Compound, Space group, System, Method, Remark, Result
Si, Fd-3m, "interstitial platinum atom at a pure-edge Lomer dislocation, Burgers vector 1/2⟨110⟩, line along ⟨110⟩, glide plane (001), core structure: 5/7 ring, one defect per 15.4 Å of line", HSE06 on r2SCAN geometries, the same calculation in r2SCAN missed its lab check; the crystal between the cell's cores is strongly sheared, "binding energy to the dislocation (positive if they attract, Fermi level 0.23 eV above the valence band) 1.47 eV; binding energy to the dislocation (positive if they attract, Fermi level 0.93 eV above the valence band) 1.47 eV"
amorphous In-Ga-O with In:Ga = 1:1, -, "O atom (bonded to 2 In and 1 Ga at 1.86 to 2.18 Å), defect-free, quenched sample 6", r2SCAN, such values missed their lab check; a learned potential made the glass, quadrupole coupling C_Q of ¹⁷O 5.61 MHz; field-gradient asymmetry η 0.20
ZrF4 (amorphous), -, "reaction Zr* + 4 F* + 4 SiI4(g) → Zr vacancy + ZrI4(g) + 4 SiFI3(g) at a top Zr atom (originally bonded to 6 F), 1.39 nm² cell", HSE06-D3(BJ)//r2SCAN+rVV10, r2SCAN+rVV10 missed its lab check on which materials etch; one site of one small amorphous model, overall reaction energy per atom removed 1.98 eV
HCOOH* decomposition to COOH* and H* on the (111) face of rhodium carrying 1.3 acetylacetonate groups per square nanometer, -, "1.57 nm² cell, acac: acetylacetonate", optB88-vdW//rev-vdW-DF2, the same calculation in rev-vdW-DF2 missed its lab check on clean surfaces' barriers; any barrier to entering the layer is left out, energy of the transition state relative to the gas-phase reactant -0.30 eV
(0001) surface of β-Si3N4 with NH2 and NH coverages of 6.0 and 6.0 nm⁻², -, "C atom (in a molecule with no bond to the surface; bonded to 3 H and C; one of 3 alike) of intact adsorbed (2,4-dimethylpentadienyl)(ethylcyclopentadienyl)ruthenium, coverage 0.67 per nm²", HSE06 ΔSCF on r2SCAN+rVV10 geometries, "its lab check passed, but had no case like this", "core-level C 1s binding energy (from the vacuum level of the adsorbate-free surface, calibrated to one measured line) 289.81 eV"
HCO adsorbed on Ru(0001) already carrying 5.9 CO adsorbates per square nanometre, -, 1.02 nm² cell, rev-vdW-DF2, an adsorbed state may be short-lived, shortest bond from adsorbate C to surface Ru 2.07 Å; shortest bond from adsorbate O to surface Ru 2.07 Å; C-H bond length within the adsorbate 1.11 Å; C-O bond length within the adsorbate 1.31 Å
oxygen vacancy near the SiO2/Ge(001) interface, -, "0.7 Å into the amorphous SiO2 from interface 2, at a site bonded to 1 Ge + 1 Si", HISS, one site in one model; shallow levels aren't counted, stable charge across the gap of Ge 0.00 e
amorphous In-Zn-O with In:Zn = 2:1, -, "O atom (bonded to 4 In at 2.14 to 2.25 Å), defect-free, quenched sample 5", r2SCAN, such values missed their lab check; a learned potential made the glass, quadrupole coupling C_Q of ¹⁷O -2.30 MHz; field-gradient asymmetry η 0.30
amorphous In-Ga-Zn-O (In:Ga:Zn = 10:1:1), -, "O atom (bonded to 3 In; 2.92 Å from the defect) at interstitial H (charge -1; as a hydroxyl; nearest metals Ga at 2.5 Å, In at 2.7 Å, In at 2.9 Å, In at 2.9 Å and In at 2.9 Å)", r2SCAN, "not checked against measurements; a learned potential made the glass; metals trap two of the electrons, and in HSE06 such forms are almost never as stable as charge +1; without the cell's charged background, about 0.2 eV higher per unit of positive charge; with the core hole its sign may differ", initial-state O 1s binding-energy shift (relative to its element's mean in the defect-free film) -0.29 eV; initial-state O 1s binding-energy shift (relative to the same atom without the defect) -0.15 eV
bare wurtzite ZnO(10-10), -, "band of the antisymmetric Zn-O stretch of O bonded to Mo and three Zn (the lower in wavenumber of 2 such; one mode per cell) at the reacting site after the step MoO2Cl2 → MoO2Cl* + Cl*, 1.3 nm² cell", rev-vdW-DF2, "such values missed their lab check in r2SCAN+rVV10; the product may have lower forms; less sure, as it couples to atoms that were held", harmonic wavenumber 417 cm-1
RuSi, Pm-3m, "W migration by the vacancy mechanism, on Si's site, paired with a vacancy of Si, rich limits set by the pure elements or spontaneous vacancies, ignoring other compounds", PBEsol on r2SCAN geometries, the same calculation in r2SCAN missed its lab check; may not be converged with the cell's size; an upper bound; diffusion in real samples may be far faster, activation energy of diffusion with equilibrium vacancies (Ru-rich) 3.40 eV; activation energy of diffusion with equilibrium vacancies (Si-rich) 4.32 eV
CH3OH* decomposition into CH3* and OH* on the Mo(321) surface carrying 1.8 acac groups per nm², -, "1.67 nm² cell, acac: acetylacetonate", optB88-vdW//rev-vdW-DF2, not checked against measurements; the layer has a lower arrangement that the search missed, reaction energy (each species adsorbed separately) -2.22 eV
Al-Y compound Al3Y, P6_3/mmc, yttrium self-interstitial, PBEsol, the same calculation in r2SCAN missed its lab check on diffusion in compounds; a lower path may exist, migration barrier counted from the lowest metastable state on its path (along c) 1.15 eV
aqueous H2O2 oxidizing the Si-Si bond of the silicon model cluster SiH3-SiH3, -, "1 further explicit water, etchant at 1 mol/L, one-step oxidation", ωB97M-V/SMD//B3LYP-D4, this method missed its lab check, gas-phase electronic part of the Gibbs energy barrier at 25 °C 131.2 kJ/mol; continuum solvation part of the Gibbs energy barrier at 25 °C -40.5 kJ/mol; zero-point part of the Gibbs energy barrier at 25 °C 0.1 kJ/mol; thermal enthalpy part of the Gibbs energy barrier at 25 °C -1.5 kJ/mol; entropic (-TΔS) part of the Gibbs energy barrier at 25 °C 46.0 kJ/mol
[Ag(SO4)(OH)]2− in water, -, "linear, singlet, ligand bound by 1 sulfuryl O; ligand, in any protonation state: sulfate", ωB97M-V/SMD//B3LYP-D4 with no outer waters, -, Wiberg bond order from Ag to the ligand's sulfuryl O 0.22; Wiberg bond order from Ag to hydroxide 0.32
amorphous In-Zn-O with In:Zn = 1:2, -, "O atom (neighbours Zn at 1.97 Å (which has 4 O), Zn at 1.98 Å (4 O), Zn at 2.02 Å (4 O), In at 2.16 Å (6 O)), defect-free, quenched sample 3", r2SCAN ΔSCF, not checked against measurements; a learned potential made the glass, core-level O 1s binding-energy shift (relative to its element's mean in the defect-free film) -0.09 eV
diffusion of the pair of substitutional Cl and a vacancy on N sites along the (11-22) twin boundary in WC-type TaN, -, -, RPBE, not checked against measurements; not relaxed in its magnetic state, "migration barrier in the easiest direction minus the bulk's -0.68 eV; migration barrier in the easiest direction minus the bulk's, plus the segregation energy -5.54 eV"
bare Ag(111), -, "ordered monolayer of the phosphonic acid C6H6F9O3P (R-PO(OH)2 → RPO3H* + ½ H2, R = 1H,1H,2H,2H-perfluorohexyl)", r2SCAN+rVV10 on rev-vdW-DF2 geometries, "not checked against measurements; a small difference, which magnifies errors", "reaction energy per added molecule (on going from 2.32 to 2.78 per nm², negative if favourable) -1.8 eV; reaction energy per added molecule (on going from 2.78 to 3.47 per nm², negative if favourable) -2.0 eV"
amorphous In-Ga-Zn-O (In:Ga:Zn = 1:4:1), -, "O atom (bonded to 1 In, 1 Ga and 1 Zn; 2.81 Å from the defect) at an O vacancy holding two H (charge +2; as one H on metal and a hydroxyl; the missing O was bonded to 3 Ga and 1 Zn; nearest metals Ga at 1.8 Å, Ga at 2.0 Å, Ga at 2.4 Å, Zn at 2.7 Å and Ga at 3.5 Å)", r2SCAN, such values missed their lab check; a learned potential made the glass, quadrupole coupling C_Q of ¹⁷O 5.18 MHz; field-gradient asymmetry η 0.61
reaction AlH(CH3)2I* → AlH(CH3)I* + CH3* on Al/Cu-terminated θ-CuAl2(101), -, -, rev-vdW-DF2, "this method missed its lab check; a bond is so stretched that an adsorbate may be little more than its pieces; the surface itself rearranges; the barrier may be far too high, as the path may not begin at the reactant's lowest pose", activation barrier from the adsorbed reactant 0.85 eV
vacant In site near the interface of HfO2 with In-terminated InAs(001), -, "1.0 Å into the InAs from interface 2, the lower cation-terminated (001) face of InAs against HfO2, at a site bonded to 2 As + 2 O", HSE06, one site in one model; the defect moves or rebonds away from this site, "net spin moment (charge state -1) 0.00 μB; shortest distance across the vacancy, O-As (charge state -1) 1.77 Å"
interstitial Ge atom close to the interface of HfO2/SiO2 with Si0.75Ge0.25(001) pseudomorphically strained to Si, -, "1.4 Å into the amorphous SiO2 from interface 4, the lower (001) face of Si0.75Ge0.25 against SiO2, bonded to 3 O at charge +2, bonded to 1 H + 1 O + 2 Si at charge 0", HSE06, one site in one model; shallow levels aren't counted; the defect moves or rebonds away from this site, stable charge across the gap of Si0.75Ge0.25 0.00 e
α-cristobalite SiO2(101) with 4.9 single silanols per nm², -, "band of the skeletal bend at C bonded to three C and N (mixed with the skeletal bend at Mo bonded to three N and O; rock of CH3 bonded to C; one mode per cell) at the reacting site after the step O-H* + Mo(NtBu)2(NMe2)2 → O-Mo(NtBu)2(NMe2)* + HNMe2, 1.6 nm² cell", PBEsol, not checked against measurements; the product may have lower forms, "infrared intensity (per cell, field normal to the surface) 1.0 km/mol"
rutile SnO2, -, "sulfur-for-oxygen substitution, net spin 0 μB at charge +2 and 1 μB at charge +1, in a metastable form at charge +2", DD-r2SCAN, one charge is never the lowest (negative U), mass-weighted displacement ΔQ between the charge states (+2/+1) 7.10 amu^½ Å; largest displacement of an atom between the charge states (+2/+1) 0.77 Å